[HSE06] Cs2InCrBr6 (Fm-3m), neutral O interstitial, 30-atom cell, from the pure elements (remark: not the ground state): defect formation enthalpy ΔH_f = -1.16 eV
[r²SCAN] CuTiGe (P63mc), neutral Cu-on-Ge antisite, 36-atom cell, from the pure elements: defect formation enthalpy ΔH_f = 0.86 eV
[PET-OMat-S (machine-learned potential)] CaY2SnN (P4/mmm), neutral Sn interstitial, 30-atom cell, from the pure elements: defect formation enthalpy ΔH_f = 2.13 eV
[r²SCAN+D3(BJ)-ATM] cubic perovskite strontium titanium oxide, neutral Li interstitial, 40-atom cell, from the pure elements (remark: doubtful: the cell's symmetry or starting geometry may have kept it from a lower structure): defect formation enthalpy ΔH_f = 0.87 eV
[r²SCAN] AlCu2Sc4Zn (R-3m, #166), neutral vacancy on the Cu sublattice, 32-atom cell, from the pure elements: defect formation enthalpy ΔH_f = 1.42 eV
[r²SCAN] Al2La3Mg (P-3m1, #164), neutral vacancy on the Al sublattice (site 3 of 3), 48-atom cell, from the pure elements: defect formation enthalpy ΔH_f = 1.60 eV
[PET-OMat-S (machine-learned potential)] SrAuSi (P63/mmc), neutral Au vacancy, 24-atom cell, from the pure elements: defect formation enthalpy ΔH_f = 2.16 eV
[GGA-PBEsol] Mg6SiO8 (Fm-3m), neutral Si-on-Mg antisite, 60-atom cell, from the pure elements: defect formation enthalpy ΔH_f = 5.47 eV
[HSE06] Ba2LaO7Ti2 (I4/mmm, #139), neutral vacancy on the O sublattice (site 2 of 3), 24-atom cell, from the pure elements (remark: doubtful: it includes the strain energy of another functional's geometry): defect formation enthalpy ΔH_f = 6.28 eV
[HSE06] Sc3Al3N2O6 (C2/m), neutral N vacancy, 28-atom cell, from the pure elements: defect formation enthalpy ΔH_f = 4.57 eV
[WC] Au2MgY (P4/mmm, #123), neutral vacancy on the Y sublattice, 32-atom cell, from the pure elements (remark: doubtful: it includes the strain energy of another functional's geometry): defect formation enthalpy ΔH_f = 2.52 eV
[LDA] CsRbSn2O3 (R-3m), neutral Sn vacancy, 28-atom cell, from the pure elements (remark: doubtful: it includes the strain energy of another functional's geometry): defect formation enthalpy ΔH_f = 4.50 eV
[r²SCAN] Ti5Cu3Al2 (P3m1), neutral Ti vacancy (site 2 of 5), 40-atom cell, from the pure elements: defect formation enthalpy ΔH_f = 1.94 eV
[GGA-PBEsol] Au4In (C2/m, #12), neutral In-on-Au antisite defect, 30-atom cell, Au-rich: defect formation enthalpy ΔH_f = 0.40 eV
[LDA] GaPtSr (P-6m2, #187), neutral C interstitial, 24-atom cell, from the pure elements (remark: doubtful: it includes the strain energy of another functional's geometry): defect formation enthalpy ΔH_f = 2.00 eV
[AM05] C2CrO6Tl (R-3, #148), neutral interstitial Cr, 30-atom cell, from the pure elements (remark: doubtful: it includes the strain energy of another functional's geometry): defect formation enthalpy ΔH_f = 3.51 eV